DFT results

At the r2SCAN+rVV10 level, a KN3 (001)/PbS (100) stack shows a W_sep of 0.329 J/m², a shortest interatomic distance across the interface of 2.90 Å and a potential step due to the interface dipole of -0.339 eV.